pristine Ir(111), ordered monolayer of C6H6O (R-OH → RO* + ½ H2, R = phenyl), 5.24 × 10¹⁴ molecules/cm², 2 per cell by rev-vdW-DF2 (remark: this kind of calculation missed its lab check; such changes were mostly too negative) => coating-induced work function change -1.55 eV
pristine (110) face of NiAl, ordered monolayer of the alcohol C12H26O (R-OH → RO* + ½ H2, R = dodecyl), 4.33 × 10¹⁴ molecules/cm², 1 per cell by BEEF-vdW on rev-vdW-DF2 geometries (remark: this kind of calculation missed its lab check; such changes were mostly too negative) => coating-induced work function change -1.83 eV